Simulation summary

Within HSE06, platinum replacing iridium in half-Heusler TaIrGe (1 out of 8) (remark: doubtful: it includes the strain energy of another functional's geometry) is found to have an energy of substitution of 1.5 eV.
Gallium replacing lead in orthorhombic SrCaPb (Pnma) (1 out of 8) was studied in HSE06 (remark: doubtful: it includes the strain energy of another functional's geometry), where its energy of substitution equals 1.3 eV.
Selenium replacing antimony in orthorhombic Al8PAs6Sb (Pmm2) (1 out of 4) was studied in HSE06 (remark: doubtful: it includes the strain energy of another functional's geometry), where its energy of substitution equals -0.4 eV.
Within r2SCAN+SOC, gallium replacing aluminum in tetragonal Pd3Al (P4/mbm) (1 out of 8) (remark: doubtful: it includes the strain energy of another functional's geometry) is found to have an energy of substitution of 0.6 eV.
Within PET-MAD-S 1.6 (machine-learned potential), bromine replacing tellurium (5-fold site) in orthorhombic Sc3Te4 (Cmmm) (1 out of 16) is found to have an energy of substitution of 0.1 eV.
Ruthenium replacing scandium (site 2 of 2) in orthorhombic scandium(III) sulfide (Fddd) (1 out of 16) was studied in GGA-PBEsol, where its energy of substitution equals 5.3 eV.
V substituting for Y in AlB2-type YB2 (P6/mmm) (1 in 8) was studied in r²SCAN, where its energy of substitution equals 0.6 eV.
Within HSE06, Se substituting for As (next to 2 Al and 2 Ga) in Ga3AlAs4 (P-4m2) (1 in 16) (remark: doubtful: it includes the strain energy of another functional's geometry) is found to have an energy of substitution of 0.8 eV.
Lutetium replacing lanthanum (next to 10 Ge and 2 Pt) in orthorhombic La2PtGe3 (Pmm2) (1 out of 8) was studied in PET-OMAD-S (machine-learned potential), where its energy of substitution equals 0.6 eV.
Zinc replacing platinum (4-fold site) in monoclinic Pd3Pt2NiGe3 (Pm) (1 out of 8) was studied in GGA-PBEsol, where its energy of substitution equals 0.8 eV.
Within SevenNet-l3i5 (machine-learned potential), antimony replacing selenium (site 2 of 7) in monoclinic GeGa4Se7 (Pc) (1 out of 28) is found to have an energy of substitution of 1.2 eV.
Lutetium replacing scandium in tetragonal ScCuGa2 (P4/mmm) (1 out of 8) was studied in PET-MAD-S 1.6 (machine-learned potential), where its energy of substitution equals 0.1 eV.
Within HSE06, sulfur replacing nitrogen in monoclinic In5N2As3 (Cm) (1 out of 6) is found to have an energy of substitution of -1.9 eV.
Within HSE06, beryllium replacing aluminum (site 3 of 3) in tetragonal Al6As5Sb (P-4m2) (1 out of 12) (remark: doubtful) is found to have an energy of substitution of 1.1 eV.
Within HSE06, Au substituting for Rh (site 1 of 3) in La2Rh5B4 (Fmmm) (1 in 15) is found to have an energy of substitution of 2.4 eV.
Lead replacing hafnium in monoclinic hafnium germanate (C2/c) (1 out of 4) was studied in HSE06, where its energy of substitution equals 9.5 eV.
Tin replacing nickel in tetragonal ZrNi2Si2 (I4/mmm) (1 out of 10) was studied in PET-OMat-S (machine-learned potential), where its energy of substitution equals 3.0 eV.
Copper replacing rhodium in cubic Ti5Rh3 (Im-3m) (1 out of 12) was studied in HSE06, where its energy of substitution equals 2.0 eV.
Within r²SCAN, lead replacing bismuth (site 2 of 4) in tetragonal La4Ni3Bi8 (P-4m2) (1 out of 16) is found to have an energy of substitution of 0.4 eV.
Arsenic replacing tellurium (next to 1 In and 2 Sc) in monoclinic ScInTe3 (Cc) (1 out of 18) was studied in r²SCAN (remark: doubtful: it includes the strain energy of another functional's geometry), where its energy of substitution equals 1.5 eV.
Zinc replacing arsenic in rock-salt uranium arsenide (1 out of 16) was studied in GGA-PBEsol, where its energy of substitution equals 3.6 eV.
Iodine replacing tellurium (site 3 of 4) in trigonal Hg3SeTe2 (P3m1) (1 out of 16) was studied in vdW-DF3-opt2 (remark: doubtful: it includes the strain energy of another functional's geometry), where its energy of substitution equals -0.5 eV.
Ag substituting for Pt in MnFe2Pt2Ni (P2/m) (1 in 16) was studied in r²SCAN, where its energy of substitution equals 1.6 eV.
Yttrium replacing tungsten in monoclinic tungsten diphosphide (1 out of 12) was studied in PET-OMat-S (machine-learned potential), where its energy of substitution equals -0.1 eV.
Zn substituting for Si in stishovite (SiO2) (P42/mnm) (1 in 8) was studied in MS-PBEl (remark: doubtful: it includes the strain energy of another functional's geometry), where its energy of substitution equals 8.0 eV.
P substituting for Se (site 3 of 4) in MgCd5Se4Te2 (P3m1) (1 in 12) was studied in r²SCAN, where its energy of substitution equals 2.2 eV.
Within r²SCAN, selenium replacing sulfur in monoclinic Sc4InS2 (P2_1/m) (1 out of 8) is found to have an energy of substitution of 0.8 eV.
Within OFR2, niobium replacing titanium in half-Heusler TiPtGe (F-43m) (1 out of 8) is found to have an energy of substitution of 1.7 eV.
Within HSE06, ruthenium replacing titanium in triclinic MnTiVSe4 (P1) (1 out of 4) is found to have an energy of substitution of 2.5 eV.
Tin replacing gallium in rhombohedral Y4Cu2ZnGa (R-3m) (1 out of 4) was studied in r2SCAN+SOC (remark: doubtful: it includes the strain energy of another functional's geometry), where its energy of substitution equals -0.2 eV.
Within HSE06, germanium replacing arsenic (site 1 of 2) in triclinic Sc6P2As3Sb (P-1) (1 out of 9) (remark: doubtful: it includes the strain energy of another functional's geometry) is found to have an energy of substitution of 2.0 eV.
Pb substituting for Sn (site 2 of 2) in CaPd12Sn3 (P4/mmm) (1 in 6) was studied in PET-MAD-S 1.6 (machine-learned potential), where its energy of substitution equals 0.8 eV.